| compound | symmetry | theory | remark | result |
|---|---|---|---|---|
| tantalum vanadium sulfide (Ta3VS10) | Pm | r2SCAN+D3(BJ) | doubtful | harmonic mean of the directional hole effective masses 1.682 mₑ |
| BeHg2S3 | Cmc21 | r²SCAN | - | harmonic mean of the directional hole effective masses 0.354 mₑ; G_VRH 25.72 GPa; polycrystalline Young's modulus (Hill) 68.72 GPa; Hill-averaged Poisson ratio 0.336; longitudinal wave velocity of the polycrystalline aggregate 3.983 km/s; vt (polycrystal) 1.980 km/s |
| Ge2SnTe6 | C2/c | MS1 | - | harmonic mean of the directional hole effective masses 0.439 mₑ |
| Sn3GeSSe7 | Cm | r²SCAN | - | harmonic mean of the directional hole effective masses 0.423 mₑ |